Calculated properties

GaAl3As2BiSb (space group Cm)
functional: DFT (PBEsol)
lowest q = 0 optical phonon frequency ν_opt (minus sign if imaginary): 37.39 1/cm

MnCoZn4 (space group P4/mmm), ε_[100] = -3%, uniaxial
functional: DFT (PBEsol)
computed band gap Eg: 0.00 eV

BeZnSeTe (space group Pmm2), +1% uniaxial strain along [001]
functional: GLLB-SC
computed minimum direct band gap: 2.399 eV

PbHg4Se5 (space group Imm2)
functional: HSE06 hybrid DFT
atomic volume: 31.4 A^3/atom